Within vdW-DF2, adsorbed SiI<sub>4</sub> on bare Mo(110) (coverage 0.89 per nm², reacted: split into Si (on Mo) and 4 × I (on Mo), 4 I-Si bonds opened) is found to have a shortest Si(adsorbate)-Mo(surface) bond length of 2.52 Å.